{"compound": "bare W(110) versus amorphous Si3N4 with surface densities of 4.3 nm⁻² NH2 and 4.3 nm⁻² NH", "system": "initial uptake of tetrakis(dimethylamido)hafnium after the inhibitor trichloro(propyl)silane (100 Pa; a layer with a one-molecule gap in each cell wherever it stays), under 10 Pa of precursor", "method": "transition-state theory on rev-vdW-DF2//r2SCAN+rVV10 (no better than guessing on published processes)", "remark": "this method missed its lab check on sticking probabilities; first steps on ideal surfaces, not a film's selectivity; one patch of a glass that a learned potential made; the slab has a lower form; this approach missed its lab check on selectivity; uptake on Si3N4 may be too low; uptake on W(110) is rough", "log10 of the uptake rate on W(110) over that on Si3N4 (150 °C)": 21.1, "log10 of the uptake rate on W(110) over that on Si3N4 (250 °C)": 19.1}